| crystal | symmetry | system | theory | remark | ionization potential [eV] |
|---|---|---|---|---|---|
| Cs$_{2}$PbBr$_{4}$ | No. 12 | (100) face, 6.2-Å-thick slab | DFT-HSE06 | - | 5.63 |
| MgSn$_{2}$Sb$_{2}$ | No. 36 | (110) face, 9.1-Å-thick slab | DFT-r2SCAN | - | 4.22 |
| PbB$_{2}$Se$_{4}$ | No. 97 | (100) face, 11.1-Å-thick slab | DFT-HSE06 | - | 5.99 |
| ZrTi$_{2}$Se$_{6}$ | No. 12 | isolated sheet, 2-layer | r²SCAN+D3(BJ)-ATM | - | 5.49 |
| InBP$_{2}$ | No. 160 | (11$\bar{2}$0) face, 9.1-Å-thick slab | DFT-HSE06 | doubtful: this k-mesh is coarse for a metal | 5.23 |
| SrCaHgP2 | Cmc21 | (110) surface, 12.3 Å film | vdW-DF-C09 | - | 2.82 |
| cobaltic chloride | No. 148 | isolated sheet, 1-layer | DFT (LDA) | - | 6.64 |
| discandium trisulfide | No. 164 | isolated sheet, 3-layer | rev-vdW-DF2 | - | 6.99 |